According to r²SCAN+rVV10, TiCu4As2P2 (No. 166) has a ρ of 6.04 g/cm3, a decomposition energy (negative if stable) of 44 meV atom⁻¹, a cohesive energy per atom of 4.15 eV atom⁻¹ and a density of states at the Fermi level of 0.23 per eV per atom.

At the r²SCAN+U+rVV10 level, MoF4 (No. 176) shows an energy change from FM to the most stable non-FM ordering of -38.4 meV per magnetic atom.

According to r2SCAN meta-GGA, FeVS4 (No. 82) has a maximum on-site magnetic moment of 3.44 Bohr magnetons, a spontaneous magnetization of 0.00 T and an energy change from FM to the most stable non-FM ordering of -90 meV per magnetic atom.

At the AFQMC on the volume (with the RPA's size correction) level, CuBS2 (No. 26) shows an AFQMC equilibrium volume of 14.13 Å³ per atom, a volume correction ΔV/V from AFQMC of 0.0 % and an auxiliary-field QMC bulk modulus B of 121 GPa.

According to r²SCAN+rVV10, Co2FeSe3 (No. 11) has a ρ of 5.66 g/cm3, a decomposition energy (negative if stable) of 49 meV atom⁻¹ and a cohesive energy per atom of 4.11 eV atom⁻¹.

At the r2SCAN meta-GGA level, CuGa2PN4 (No. 121) shows a modulus of rigidity (G) of 105 GPa and a Young's modulus of 270 GPa.

At the r2SCAN meta-GGA level, Be2AlPN4 (No. 121) shows a ρ of 3.27 g/cm3, a decomposition energy (negative if stable) of -4 meV atom⁻¹ and a cohesive energy per atom of 5.50 eV atom⁻¹.

At the r2SCAN meta-GGA level, BaYO(BO3) (P-62m) shows an enthalpy of formation of -3.30 eV atom⁻¹.

At the r2SCAN meta-GGA level, Ca7B2 (No. 164) (remark: the magnetic order is undecided) shows a maximum on-site magnetic moment of 0.10 Bohr magnetons and a spontaneous magnetization of 0.01 T.

According to r²SCANh, Pb5Ta4O15 (No. 164) (remark: with spin-orbit coupling) has a decomposition energy (negative if stable) of 53 meV atom⁻¹.

According to r²SCAN+rVV10, BaZnSbTe4 (Pnnm) has an enthalpy of formation of -0.76 eV atom⁻¹.

According to r²SCAN+rVV10, Bi (R-3c) has an enthalpy of formation of 0.10 eV atom⁻¹.